With HSE06, we obtain for the (10-2) surface plane of monoclinic SmMoO4F [P21/c] (terminated by O over F and 2 O, from the bulk band edges) (remark: 4f levels left out) an electron affinity (EA) of 3.50 eV.
With HSE06, we obtain for Al_Si–H_i in 4H-SiC a metastable charge-state transition level (−2/−1) referenced to the VBM of 1.64 eV and a metastable charge-state transition level (−2/−1) under the CBM of 1.50 eV.
With r2SCAN+rVV10, we obtain for a dilute Se dopant in cubic Eu3InO [Pm-3m] (remark: it replaces In) an enthalpy of solution at saturation of 0.79 eV and a relaxation volume ΔV_rel of -8.6 Å³ per solute atom.
With r2SCAN+rVV10, we obtain for the (0001) surface of InSbS2 [R-3m] (ending in S over In) a work function φ of 6.88 eV.
With r²SCAN, we obtain for the (0001) surface plane of trigonal CaRu2O6 [P-31m] (terminated by half a plane of Ca over 3 O, from the bulk band edges) an electron affinity (EA) of 5.54 eV.
Calculations on an Al_Zn center in orthorhombic Cd2ZnSe3 [Imm2] (in the growth that favours it most) with r2SCAN+rVV10 with HSE06 band edges yield a ΔEf(q = +1) with the Fermi energy at the VBM of -1.39 eV and a ΔEf(q = 0) with the Fermi energy at the VBM of 0.31 eV.
With r2SCAN+rVV10, we obtain for the (11-2) surface plane of monoclinic Ag2CdSnSeS3 [Cm] (terminated by Ag over S and, on the other side, terminated by Se over Sn) an averaged surface energy E_surf of 0.55 J m⁻² and an average tensile surface stress (τ11 + τ22)/2 of 0.3 N/m.
With r2SCAN with HSE06 band edges, we obtain for Tb on Mg's site in Mg4P6N12S [I-43m] (in the growth that favours it most) a ΔEf(q = +1) with the Fermi energy at the VBM of -2.07 eV, a ΔEf(q = 0) with the Fermi energy at the VBM of 3.20 eV, a ΔEf(q = -2) with the Fermi energy at the VBM of 14.73 eV and a ΔEf(q = -3) with the Fermi energy at the VBM of 19.51 eV.